Simulation summary

formula	symmetry	case	functional	calculated electronic band gap [eV]
SnLiRbBr$_6$	P312	-	r2SCAN50	5.84
Cd5S2Te3	Imm2	(100) surface, 4.4 Å film	HISS	3.21